Crystal	Symmetry	System	Theory	N(E) within ~0.4 eV of EF [states/eV per atom]
Hf4Se7Te	P3m1	(0001) biaxial strain, ε∥ = -4.5%, ε⊥ = 0	HSE06+D3(BJ)	0.123